Task: estimate the ωB97M-V//ωB97X-D3(BJ) result for the gas-phase EI fragmentation pathway GeH2Cl + e⁻ → GeHCl + H⁺ + 2e⁻ (remark: not checked against measurements).
Answer: thermochemical onset at 0 K 15.30 eV

Q: What does B2GP-PLYP-D3(BJ)//ωB97X-D3(BJ) give for the reaction Mo(C4H6)(CO)3(g) + e⁻ → Mo(C4H6)(CO)2⁻(g) + CO(g) (ligand: butadiene) (remark: not checked against measurements)?
A: The thermochemical onset at 0 K is 0.56 eV.